First-principles data

With HISS, we obtain for interstitial O near the Al2O3/Si(001) interface (1.9 Å into the Si from interface 2, lower (001) face of Si against Al2O3, bonded to 2 Si at charge 0 and to 2 Si at charge -2) (remark: one site in one model; a metastable level in HSE06; its rebonding leaves an atom further out short of a bond; its depth differs with its charge; the same calculation in HSE06 missed its lab check) a transition level above valence band of Si (0/-1) of 1.40 eV.
With r2SCAN, we obtain for a V_N–H complex near the Si(001)/Si3N4 interface (2.1 Å deep in a-Si3N4, measured from interface 1) (remark: one site in one model; one charge is only metastable; the glass itself may hold the carrier; includes a wider rearrangement of the stack; its rebonding leaves an atom further out short of a bond; the defect moves or rebonds away from this site; its depth differs with its charge; the same calculation in HSE06 missed its lab check) a transition level above valence band of Si (0/-2) of 1.62 eV and a transition level above valence band of Si (-1/-2) of 1.32 eV.